crystal, symmetry, case, method, result
BaLaThCu3Sb4, "P1, #1", -, perturbation theory (r2SCAN), ε_∞ used in AMSET 22.1
MgP2N4, "R-3, #148", -, HSE06, calculated electronic band gap 6.18 eV
KBaBiHgO6, F-43m, -, r²SCAN, average volume per atom 15.0 Å^3/atom
Sr3PbO4, "Pm-3m, #221", -, r²SCAN, formation energy from the elements -2.52 eV atom⁻¹
Lu3TaO7, C2221, -, r²SCAN, "phononic thermal conductivity κ_ph parallel to the crystallographic a axis at room temperature from the BTE at the r2SCAN level 1.81 W/m·K; b-axis lattice thermal conductivity at room temperature from the Boltzmann transport equation with r2SCAN 2.00 W/m·K; lattice thermal conductivity along the c axis at room temperature (BTE, r2SCAN) 2.65 W/m·K; cutoff MFP giving half of the total lattice thermal conductivity at room temperature by the BTE with the r2SCAN meta-GGA 18.0 nm; average lattice thermal conductivity κ_L at room temperature without isotope scattering (Boltzmann transport equation, r2SCAN) 2.15 W/m·K; four-phonon scattering rate of heat-carrying phonons normalized to their total rate at room temperature (Boltzmann equation, r2SCAN functional) 14.7 %"
RbAuAl2Te4, "C2/c, #15", "temperature: 300, mass of: Rb, mass: 39.1", "Boltzmann equation in PET-MAD, on a structure that the potential relaxed and DFT didn't, with Rb's mass set to 39.1", "relative coherence contribution to the lattice thermal conductivity at room temperature (BTE, machine-learned potential, mass of one element modified) 47.05 %; relative contribution of four-phonon processes to the scattering of heat-carrying modes at room temperature, from the Boltzmann transport equation with a machine-learned potential and one element's atomic mass modified 12.7 %; Λ_50 at room temperature (phonon BTE, MLIP, mass of one element changed) 14.6 nm; a-axis lattice thermal conductivity at room temperature (BTE, machine-learned potential, atomic mass of one element modified) 0.30 W/m·K; MLIP-based phonon thermal conductivity in the b direction at room temperature from Boltzmann transport theory with one element's mass artificially altered 0.22 W/m·K; lattice thermal conductivity along the c axis at room temperature (BTE, machine-learning potential) with the atomic mass of one element changed 0.25 W/m·K"
Fe4CoNi, "C2/m, #12", start: PBEsol, G0W0 from PBEsol, "inelastic lifetime τ of 2 eV electrons from PBEsol-based G0W0 3.0 fs; electron IMFP at 2 eV from PBEsol-based G0W0 1.0 nm; PBEsol+G0W0 quasiparticle lifetime of holes 2 eV below the Fermi level 3.0 fs; inelastic mean free path λ_h for holes at 2 eV from one-shot GW with a PBEsol starting point 0.5 nm; electron IMFP at 5 eV from PBEsol-based G0W0 1.1 nm; IMFP of majority-spin electrons relative to minority-spin electrons at 2 eV (single-shot GW, PBEsol orbitals) 30.1"
Li2Mg2S3, "R-3m, #166", -, "r2SCAN with the gap of HSE06, with independent particles", largest principal value of the long-wavelength refractive index n_∞ 2.16; E_0 (Wemple-DiDomenico model) 7.9 eV
Mg2W3O8, "R3m, #160", -, r2SCAN+U, net magnetic moment μ 0.00 μ_B/atom
KInI2, "Pnma, #62", -, HSE06+D3, average volume per atom 40.3 Å^3/atom
Sc3AsSe, "R3m, #160", -, "r2SCAN, from the Fermi surface", mean plasma energy ħω_p 2.40 eV
Ba2CuUO6, "I4/m, #87", temperature: 300, r2SCAN+U, "four-phonon contribution to the total scattering rate of heat-carrying phonons at room temperature (BTE, r2SCAN+U) 18.3 %; MFP above which phonons contribute half of κ_L at room temperature from the Boltzmann transport equation with r²SCAN+U 2.3 nm"